Calculated properties

At the r²SCAN level, the (100) facet of kyanite-type Al2GeO5 shows a surface energy per unit area of 1.32 J/m2.

In experiments on SiO2 (amorphous), the mean surface energy is 0.27 J/m² (surface enthalpy). According to r²SCAN, the (013) facet of SiO2 in Ibam has a surface energy per unit area of 1.83 J/m2.

At the r2SCAN+rVV10 level, the (101) facet of lithium zinc selenide (Li2ZnSe2) in Pmm2 (remark: may be polar) shows a surface energy per unit area of 0.58 J/m2.

According to r²SCAN, the (110) facet of sodium lanthanum titanium oxide (NaLaTi2O6) in Pmn2_1 has a surface energy per unit area of 1.16 J/m2.

According to r2SCAN+rVV10, the (101) surface of SiTe2 in I-42d has a surface energy per unit area of 0.50 J/m2.

At the r2SCAN+rVV10 level, the (103) facet of Al3SbP2 in P-42_1m shows a surface energy per unit area of 0.94 J/m2.

According to r²SCAN, the (10-11) facet of beryllium selenide (BeSe) in R3m has a surface energy per unit area of 0.65 J/m2.

At the GGA-PBEsol level, the (11-20) surface of Mg32TeSe25S6 in P-6m2 shows a surface energy per unit area of 0.75 J/m2.

According to r2SCAN+rVV10, the (01-12) facet of calcium cadmium sulfide (Ca2CdS3) in P-3m1 has a surface energy per unit area of 0.59 J/m2.

According to r²SCAN, the (010) surface of Pb4TiO6 in Cc has a surface energy per unit area of 0.36 J/m2.

According to r²SCAN, the (10-14) facet of barium rhodium oxide (Ba3Rh2O9) in R-3c has a surface energy per unit area of 0.61 J/m2.

According to r2SCAN+rVV10, the (21-30) facet of AlB2-type ThSi2 has a surface energy per unit area of 1.20 J/m2.

According to r²SCAN, the (010) surface of LuAg4Sc3S8 in Pm has a surface energy per unit area of 0.64 J/m2.

At the r²SCAN level, the (10-10) facet of barium gallium niobium oxide (Ba2GaNbO6) in P6_3/mmc shows a surface energy per unit area of 1.18 J/m2.

According to r2SCAN+rVV10, the (310) facet of ordered Mg0.75Cd0.25Se in P-43m (remark: perhaps lowered by a distortion) has a surface energy per unit area of 0.77 J/m2.

According to r²SCAN, the (010) facet of BeGaB3O7 in P2_1/m has a surface energy per unit area of 1.04 J/m2.